First-principles data

crystal & space group & system & method & remark & result \\
\hline
underdense amorphous InGaZnO4 of density 5.53 g/cm³ & - & O atom (neighbours Zn at 1.93 Å (which has 4 O), Zn at 1.97 Å (4 O), Zn at 2.00 Å (4 O), Zn at 2.01 Å (5 O); 3.9 Å from the defect) at an O vacancy holding one H (charge -1; as H on metal; the missing O was bonded to 1 In, 2 Ga and 1 Zn; nearest metals Ga at 1.8 Å, In at 2.5 Å, Ga at 2.5 Å, Zn at 2.7 Å and Zn at 2.9 Å) & LAK on r2SCAN geometries & such values missed their lab check; a learned potential made the glass; it may ionize in a larger cell; metals trap two of the electrons, and in HSE06 such forms are almost never as stable as charge +1; includes a lasting rearrangement of the glass; the sign means little, as η is near 1 & quadrupole coupling C_Q of ¹⁷O -1.63 MHz; field-gradient asymmetry η 0.91 \\
34.3° [110] asymmetric tilt grain boundary (-6 6 5)/(1 -1 -3) in fcc Cu & - & - & PBEsol + Landauer transport & the same calculation in r2SCAN missed its lab check; may depend on the cell's size; may not be converged & specific resistance 0.178 fΩ m²; mean electron reflection probability (incident from the (-6 6 5) grain) 15.7 %; mean electron reflection probability (incident from the (1 -1 -3) grain) 17.7 %; Landauer conductance per area 0.9361 ×10¹⁵ S/m² \\
O vacancy in a sandwich of amorphous Al2O3 between TiN(001) electrodes & - & in a-Al2O3, 3.5 Å from the outermost atomic plane of the electrode at interface 2, coordinated by 3 Al, 8.6×10¹³ cm⁻² & DFT (r2SCAN) & one site in one model; not checked against measurements & formation energy at the electrode's Fermi level (against O2 molecules) 6.38 eV; scavenging energy to move this site's O into the electrode (negative if favourable) (on an inner site of the electrode's N, which is pushed towards the interface or into it) 7.08 eV; scavenging energy to move this site's O into the electrode (negative if favourable) (in a vacancy of N that the electrode already has) 1.78 eV; energy to move this site's O to the nearer interface (negative if favourable) 1.98 eV \\
monoclinic hafnia & #14 & interstitial Cu (Cu_i), charge +1, atom: Hf with 7 O at 2.09 to 2.22 Å and 1 Cu at 2.67 Å, 2.7 Å from the defect & PBEsol ΔSCF on r2SCAN geometries & such values missed their lab check, which had only other elements; the frozen core may make Hf's shifts 10 to 20% too large & core-level Hf 4f binding-energy shift (relative to the perfect crystal) 0.22 eV \\
gas-phase reaction Ni(iPr-dad)2 → Ni(iPr-dad) + iPr-dad & - & iPr-dad: 1,4-diisopropyl-1,4-diazabutadiene & a collision-limit estimate on ωB97M-V//PBE0-D3(BJ) with Lindemann falloff & not checked against measurements; spin-contaminated; a ground state's spin is unsure; the products need a change of spin & log10 of an upper bound on the rate constant in s⁻¹ (300 °C, in 100 Pa of N2) -0.3 \\
PH3 adsorbed on bare RuAl(110) & - & coverage 1.00 per nm², intact & r2SCAN+rVV10 & at best metastable, as a reacted form is lower in r2SCAN+rVV10 & shortest bond from adsorbate P to surface Ru 2.28 Å; largest change in P-H bond length on adsorption -0.004 Å \\
I2 stacking fault on (0001) in a random wurtzite Al0.917B0.083N alloy & - & no solute redistribution & DFT (r2SCAN) & - & expansion normal to the fault 0.066 Å \\
diamond cubic silicon & - & defect pair of substitutional N and substitutional N (N_Si–N_Si), energetically preferred configuration in each charge state & DD-r2SCAN & - & relaxation volume (charge 0) -39.7 Å³; slope of the formation energy with tensile biaxial strain in the (001) plane (charge 0) 310 meV/%; slope of the formation energy with tensile strain under uniaxial stress along [110] (charge 0, minimum over orientations) 28 meV/%; slope of the formation energy with tensile strain under uniaxial stress along [110] (charge 0, maximum over orientations) 263 meV/% \\